Computed values

compound, symmetry, functional, remark, compression modulus [GPa]
MgMnNi4Au2N2, I4/mmm, HSE12s, not the ground state; doubtful, 133
BaCu₂, P6/mmm, PBEsol, -, 46
ZrTiN, Cmmm, PBEsol, -, 201
ZrMoN2, P312, PBEsol, -, 306
Cu₂TlAlSeS₃, P1, PBEsol, -, 73
Sn₄PbGeSi₂, I4̄, PET-OMat-S (machine-learned potential), -, 43
Cs₂Se₂O₅, P1, SevenNet-l3i5 (machine-learned potential), -, 9
CuRh₃, I4/mmm, PET-OMAD-S (machine-learned potential), -, 255